First-principles data

Q: What does r²SCAN+U give for CuZn<sub>2</sub>As<sub>2</sub>O<sub>6</sub> (Pbam)?
A: The shear modulus μ is 21 GPa and the Young's modulus is 56 GPa.

Q: What does r²SCAN+rVV10 give for MgGe2F6 (Pmn21)?
A: The shear modulus μ is 23 GPa and the Young's modulus is 55 GPa.

Q: What does r²SCAN+U give for Cr2P2O7 (C2/c)?
A: The shear modulus μ is 41 GPa and the Young's modulus is 107 GPa.

Q: What does GGA-PBEsol give for W<sub>3</sub>Ge<sub>2</sub> (I4/mmm)?
A: The shear modulus μ is 140 GPa and the Young's modulus is 350 GPa.